DFT results

With r²SCAN-D4/SMD//B3LYP-D4, we obtain for the aqueous cleavage of the Si-H bond of Si(GeH3)2(OH)-H (a cluster model of SiGe) by F⁻ (3 further explicit waters, etchant at 1 mol/L, associative path) (remark: this method missed its lab check; the change with temperature is unreliable; rough, as its top isn't a saddle) a log10 of the Eyring rate per bond in s⁻¹ (80 °C, 1 mol/L of etchant) of -0.5.
With r²SCAN-D4/SMD//B3LYP-D4, we obtain for the aqueous oxidation of the Si-P bond of SiH2(OH)-PH2 (a cluster model of phosphorus-doped silicon) by HO2⁻ (3 additional explicit water molecules, 1 M etchant, stepwise oxidation) (remark: this method missed its lab check; the change with temperature is unreliable) a log10 of the Eyring rate per bond in s⁻¹ (80 °C, 1 mol/L of etchant) of 7.2.
Calculations on the aqueous cleavage of the Sb-O bond of Sb(OH)2-OSb(OH)2 (a cluster model of the native oxide of a III-V compound of Sb) by acid hydrolysis with H3O⁺ (explicit solvation by 3 further H2O, 1 mol dm⁻³ etchant, by an associative mechanism) with PBE0-D3(BJ)/SMD//B3LYP-D4 (remark: this method missed its lab check; the change with temperature is unreliable; probably too high, as the hydronium must stay beside the bond) yield a log10 of the Eyring rate per bond in s⁻¹ (80 °C, 1 mol/L of etchant) of 8.6 and a log10 of the Eyring rate per bond in s⁻¹ (160 °C, 1 mol/L of etchant) of 7.4.
With LC-ωPBE-D3(BJ)/SMD//B3LYP-D4, we obtain for the aqueous cleavage of the In-O bond of In(OH)2(H2O)-OSi(OH)3 (a cluster model of a silicate of In) by water (hydrolyzed in pure water, 3 more waters included explicitly) (remark: this method missed its lab check; the change with temperature is unreliable; the metal has fewer neighbors than in many solids, so may react far more easily than its film; the metal may hold too few waters; ωB97M-V's barriers on metals are below measured ones; forms with a further bridge, which can be much lower, were left out) a log10 of the Eyring rate per bond in s⁻¹ (80 °C, in pure water) of 8.2 and a log10 of the Eyring rate per bond in s⁻¹ (160 °C, in pure water) of 8.8.
With r²SCAN-D4/SMD//B3LYP-D4, we obtain for the cleavage of the B–O bond in the borosilicate glass model cluster B(OH)2-OSi(OH)3 by aqueous H2SO4 (explicit solvation by 3 extra waters, 1 molar etchant in preassociated form, associative channel) (remark: this method missed its lab check; the change with temperature is unreliable) a log10 of the Eyring rate per bond in s⁻¹ (80 °C, 1 mol/L of preassociated etchant) of 2.9 and a log10 of the Eyring rate per bond in s⁻¹ (160 °C, 1 mol/L of preassociated etchant) of 2.9.
With DLPNO-CCSD(T)/CBS//B3LYP-D4 plus ωB97M-V/SMD solvation, we obtain for the aqueous cleavage of the Ge-O bond of GeH3-OH by H2O2 (keeping its O-O bond) (explicit solvation by 3 further H2O, 1 mol dm⁻³ etchant, by an associative mechanism) (remark: this method missed its lab check; the change with temperature is unreliable) a log10 of the Eyring rate per bond in s⁻¹ (80 °C, 1 mol/L of etchant) of -5.0.
Calculations on Si-N bond breaking by HF(aq) plus H3O⁺(aq) in SiBN modeled as a Si(OH)3-NHBH2 cluster (explicit solvation by 3 extra waters, 1 molar etchant in preassociated form, associative channel) with PBE0-D3(BJ)/SMD//B3LYP-D4 (remark: this method missed its lab check; the change with temperature is unreliable; ωB97M-V's Si-N barriers are far below those from measured etch rates) yield a log10 of the Eyring rate per bond in s⁻¹ (80 °C, 1 mol/L of preassociated etchant) of 1.7.
Calculations on the Si-N cleavage reaction in the SiN_x wet etch by aqueous HF (model cluster SiF3-NHSiH3) (explicit solvation by 3 further H2O, 1 mol dm⁻³ etchant, by an associative mechanism) with ωB97M-V/C-PCM//B3LYP-D4 (remark: this method missed its lab check; the change with temperature is unreliable; ωB97M-V's Si-N barriers are far below those from measured etch rates) yield a log10 of the Eyring rate per bond in s⁻¹ (80 °C, 1 mol/L of etchant) of 4.9.
Calculations on F⁻ attack on SiF3–OB(OH)2 with Si–O bond rupture in water (molecular model of borosilicate glass) (explicit solvation by 3 further H2O, 1 mol dm⁻³ etchant, by an associative mechanism) with r²SCAN-D4/SMD//B3LYP-D4 (remark: this method missed its lab check; the change with temperature is unreliable) yield a log10 of the Eyring rate per bond in s⁻¹ (80 °C, 1 mol/L of etchant) of 8.7.
With r²SCAN-D4/SMD//B3LYP-D4, we obtain for OH⁻-mediated Ga–As bond scission in the GaAs model cluster Ga(OH)2(H2O)-AsH2 in water (3 additional explicit water molecules, 1 M etchant, hydrolysis) (remark: this method missed its lab check; the change with temperature is unreliable; the metal has fewer neighbors than in many solids, so may react far more easily than its film; the metal may hold too few waters; ωB97M-V's barriers on metals are below measured ones) a log10 of the Eyring rate per bond in s⁻¹ (80 °C, 1 mol/L of etchant) of 0.9.
With PBE0-D3(BJ)/SMD//B3LYP-D4, we obtain for the aqueous cleavage of the Si-O bond of Si(OH)-O at a corner of the cube Si8O12, whose other corners bear H (a cluster model of SiO2) by HF with H3O⁺ (explicit solvation by 3 extra waters, 1 molar etchant in preassociated form, associative channel) (remark: this method missed its lab check; the change with temperature is unreliable) a log10 of the Eyring rate per bond in s⁻¹ (80 °C, 1 mol/L of preassociated etchant) of -2.0.
Calculations on the Ge(GeH3)2F-GeH3 + HF reaction in water (Ge-Ge cleavage, Ge cluster model) (direct reaction in 1 M etchant without forming an adduct, 3 extra explicit solvent waters) with PBE0-D3(BJ)/SMD//B3LYP-D4 (remark: this method missed its lab check; the change with temperature is unreliable; ωB97M-V's barriers for Ge and SiGe are far above those from measured etch rates) yield a log10 of the Eyring rate per bond in s⁻¹ (80 °C, 1 mol/L of etchant) of -11.1.
With r²SCAN-D4/SMD//B3LYP-D4, we obtain for the aqueous cleavage of the B-N bond of B(OH)2-NHB(NH2)2 (a cluster model of boron nitride) by F⁻ (explicit solvation by 3 further H2O, 1 mol dm⁻³ etchant, by an associative mechanism) (remark: this method missed its lab check; the change with temperature is unreliable) a log10 of the Eyring rate per bond in s⁻¹ (80 °C, 1 mol/L of etchant) of 1.8.
With PBE0-D3(BJ)/SMD//B3LYP-D4, we obtain for the aqueous cleavage of the Si-Si bond of Si(AsH2)(SiH3)(OH)-SiH3 (a cluster model of silicon with arsenic) by OH⁻ (explicit solvation by 3 further H2O, 1 mol dm⁻³ etchant, by an associative mechanism) (remark: this method missed its lab check; the change with temperature is unreliable) a log10 of the Eyring rate per bond in s⁻¹ (80 °C, 1 mol/L of etchant) of 3.5.
Calculations on the aqueous cleavage of the Si-N bond of SiF3-NH2 (a cluster model of silicon nitride) by H3PO4 (3 further explicit waters, etchant at 1 mol/L, associative path) with LC-ωPBE-D3(BJ)/SMD//B3LYP-D4 (remark: this method missed its lab check; the change with temperature is unreliable; another path, with a much lower barrier, may be taken instead; ωB97M-V's Si-N barriers are far below those from measured etch rates) yield a log10 of the Eyring rate per bond in s⁻¹ (80 °C, 1 mol/L of etchant) of 2.4 and a log10 of the Eyring rate per bond in s⁻¹ (160 °C, 1 mol/L of etchant) of 4.4.
Calculations on silicon–hydrogen bond cleavage by the OH⁻ ion in water for silicon modeled as a SiH(SiH3)2-H cluster (explicit solvation by 6 further H2O, 1 mol dm⁻³ etchant, by an associative mechanism) with LC-ωPBE-D3(BJ)/SMD//B3LYP-D4 (remark: this method missed its lab check; the change with temperature is unreliable) yield a log10 of the Eyring rate per bond in s⁻¹ (80 °C, 1 mol/L of etchant) of 1.3.
With r²SCAN-D4/SMD//B3LYP-D4, we obtain for the oxidation of Ge(SiH3)(OH)2–SiH3 (SiGe model cluster) at the Ge–Si bond by CH3COOOH(aq) (3 additional explicit water molecules, 1 M etchant, stepwise oxidation) (remark: this method missed its lab check; the change with temperature is unreliable; ωB97M-V's barriers for Ge and SiGe are far above those from measured etch rates) a log10 of the Eyring rate per bond in s⁻¹ (80 °C, 1 mol/L of etchant) of 1.2.
With PBE0-D3(BJ)/SMD//B3LYP-D4, we obtain for neutral Si–O bond hydrolysis in Si(OSiH3)(OH)F–OSiH3 (SiO2 cluster model) in water (3 additional explicit water molecules, pure water, associative mechanism) (remark: this method missed its lab check; the change with temperature is unreliable) a log10 of the Eyring rate per bond in s⁻¹ (80 °C, in pure water) of 3.1 and a log10 of the Eyring rate per bond in s⁻¹ (160 °C, in pure water) of 3.3.
With PBE0-D3(BJ)/SMD//B3LYP-D4, we obtain for OH⁻-mediated Sn–O bond scission in the SnO2 model cluster Sn(OH)3-OSn(OH)3 in water (2 additional explicit water molecules, 1 M etchant, hydrolysis) (remark: this method missed its lab check; the change with temperature is unreliable; the metal has fewer neighbors than in many solids, so may react far more easily than its film; the metal may hold too few waters; ωB97M-V's barriers on metals are below measured ones; forms with a further bridge, which can be much lower, were left out) a log10 of the Eyring rate per bond in s⁻¹ (80 °C, 1 mol/L of etchant) of 6.3.
With PBE0-D3(BJ)/SMD//B3LYP-D4, we obtain for the aqueous reaction between the OH⁻ anion and Si(OH)3-F that breaks the Si–F bond (explicit solvation by 3 further H2O, 1 mol dm⁻³ etchant, by an associative mechanism) (remark: this method missed its lab check; the change with temperature is unreliable) a log10 of the Eyring rate per bond in s⁻¹ (80 °C, 1 mol/L of etchant) of 5.1.
Calculations on Ga–O bond cleavage in Ga(OH)F(H2O)-OGa(OH)2(H2O) (a cluster model of Ga2O3) by HF in aqueous solution (3 additional explicit waters, etchant concentration 1 mol/L, via initial coordination of the entering group to the metal) with r²SCAN-D4/SMD//B3LYP-D4 (remark: this method missed its lab check; the change with temperature is unreliable; the metal has fewer neighbors than in many solids, so may react far more easily than its film; the metal may hold too few waters; ωB97M-V's barriers on metals are below measured ones; forms with a further bridge, which can be much lower, were left out) yield a log10 of the Eyring rate per bond in s⁻¹ (80 °C, 1 mol/L of etchant) of 7.5.
With ωB97M-V/C-PCM//B3LYP-D4, we obtain for the aqueous cleavage of the Si-N bond of Si(NH2)2-NH in the ring Si(NH2)2NH(SiH2NH)2 (a cluster model of silicon nitride) by HF with H3O⁺ (3 further explicit waters, etchant at 1 mol/L, its parts already together, associative path) (remark: this method missed its lab check; the change with temperature is unreliable; probably overstates the barrier, as another protonated group would leave first; another path, with a much lower barrier, may be taken instead; ωB97M-V's Si-N barriers are far below those from measured etch rates) a log10 of the Eyring rate per bond in s⁻¹ (80 °C, 1 mol/L of preassociated etchant) of 7.9.
With r²SCAN-D4/SMD//B3LYP-D4, we obtain for Si-O bond breaking by H3PO4(aq) plus H3O⁺(aq) in SiO2 modeled as a Si(OH)F2-OSiH3 cluster (explicit solvation by 3 extra waters, 1 molar etchant in preassociated form, associative channel) (remark: this method missed its lab check; the change with temperature is unreliable) a log10 of the Eyring rate per bond in s⁻¹ (80 °C, 1 mol/L of preassociated etchant) of 3.4 and a log10 of the Eyring rate per bond in s⁻¹ (160 °C, 1 mol/L of preassociated etchant) of 3.3.
With ωB97M-V/C-PCM//B3LYP-D4, we obtain for the cleavage of the Y-O bond in Y(OH)2(H2O)-OSi(OH)3 (a model cluster for Y silicate) by aqueous HCl (1 M pre-complexed etchant, +3 explicit H2O, new metal-ligand bond forms first) (remark: this method missed its lab check; the change with temperature is unreliable; the metal has fewer neighbors than in many solids, so may react far more easily than its film; the metal may hold too few waters; ωB97M-V's barriers on metals are below measured ones; forms with a further bridge, which can be much lower, were left out) a log10 of the Eyring rate per bond in s⁻¹ (80 °C, 1 mol/L of preassociated etchant) of 6.5.
With ωB97M-V/C-PCM//B3LYP-D4, we obtain for the aqueous cleavage of the Si-O bond of Si(OH)-O at a corner of the cage Si4O6, whose other corners bear H (a cluster model of SiO2) by acid hydrolysis with H3O⁺ (3 further explicit waters, etchant at 1 mol/L, associative path) (remark: this method missed its lab check; the change with temperature is unreliable; probably too high, as the hydronium must stay beside the bond) a log10 of the Eyring rate per bond in s⁻¹ (80 °C, 1 mol/L of etchant) of 0.2 and a log10 of the Eyring rate per bond in s⁻¹ (160 °C, 1 mol/L of etchant) of 0.7.
With LC-ωPBE-D3(BJ)/SMD//B3LYP-D4, we obtain for the aqueous oxidation of the Si-Ge bond of Si(OSiH3)(GeH3)2-GeH3 (a cluster model of SiGe under its native oxide) by peracetic acid (3 further explicit waters, etchant at 1 mol/L, one-step oxidation) (remark: this method missed its lab check; the change with temperature is unreliable; ωB97M-V's barriers for Ge and SiGe are far above those from measured etch rates) a log10 of the Eyring rate per bond in s⁻¹ (80 °C, 1 mol/L of etchant) of -6.2.
With r²SCAN-D4/SMD//B3LYP-D4, we obtain for the SiH2(OH)-GeH3 + H2O2 reaction in water (Si–Ge bond oxidation, cluster model of SiGe) (3 additional explicit water molecules, 1 M etchant, stepwise oxidation) (remark: this method missed its lab check; the change with temperature is unreliable; ωB97M-V's barriers for Ge and SiGe are far above those from measured etch rates) a log10 of the Eyring rate per bond in s⁻¹ (80 °C, 1 mol/L of etchant) of 1.6.
With r²SCAN-D4/SMD//B3LYP-D4, we obtain for the aqueous cleavage of the Ga-As bond of GaCl2(H2O)-AsH2 (a cluster model of GaAs) by acid hydrolysis with H3O⁺ (3 further explicit waters, etchant at 1 mol/L, hydrolysis) (remark: this method missed its lab check; the change with temperature is unreliable; the metal has fewer neighbors than in many solids, so may react far more easily than its film; the metal may hold too few waters; ωB97M-V's barriers on metals are below measured ones) a log10 of the Eyring rate per bond in s⁻¹ (80 °C, 1 mol/L of etchant) of 3.8 and a log10 of the Eyring rate per bond in s⁻¹ (160 °C, 1 mol/L of etchant) of 3.5.
With r²SCAN-D4/SMD//B3LYP-D4, we obtain for the oxidative attack of H2O2 on the Si–Si bond of SiH2(OH)–SiH(SiH3)2 (a cluster representing silicon) in water (3 additional explicit water molecules, 1 M etchant, stepwise oxidation) (remark: this method missed its lab check; the change with temperature is unreliable) a log10 of the Eyring rate per bond in s⁻¹ (80 °C, 1 mol/L of etchant) of 2.8.
With ωB97M-V/C-PCM//B3LYP-D4, we obtain for aqueous Si–N hydrolysis of the Si(NH2)2F-NHSiH3 cluster model of SiN_x with water as the attacking species (3 additional explicit water molecules, pure water, associative mechanism) (remark: this method missed its lab check; the change with temperature is unreliable; ωB97M-V's Si-N barriers are far below those from measured etch rates) a log10 of the Eyring rate per bond in s⁻¹ (80 °C, in pure water) of 0.9 and a log10 of the Eyring rate per bond in s⁻¹ (160 °C, in pure water) of 1.1.
Calculations on the Si–O bond-breaking reaction of the OH⁻ anion with the tin silicate cluster Si(OH)3-OSn(OH)3 in water (explicit solvation by 3 further H2O, 1 mol dm⁻³ etchant, by an associative mechanism) with LC-ωPBE-D3(BJ)/SMD//B3LYP-D4 (remark: this method missed its lab check; the change with temperature is unreliable; the metal has fewer neighbors than in many solids, so may react far more easily than its film; the metal may hold too few waters; forms with a further bridge, which can be much lower, were left out) yield a log10 of the Eyring rate per bond in s⁻¹ (80 °C, 1 mol/L of etchant) of -0.8.
With r²SCAN-D4/SMD//B3LYP-D4, we obtain for the aqueous cleavage of the Si-O bond of Si(OH)F2-OSiH3 (a cluster model of SiO2) by acid hydrolysis with H3O⁺ (3 further explicit waters, etchant at 1 mol/L, associative path) (remark: this method missed its lab check; the change with temperature is unreliable; probably too high, as the hydronium must stay beside the bond) a log10 of the Eyring rate per bond in s⁻¹ (80 °C, 1 mol/L of etchant) of 1.4 and a log10 of the Eyring rate per bond in s⁻¹ (160 °C, 1 mol/L of etchant) of 1.6.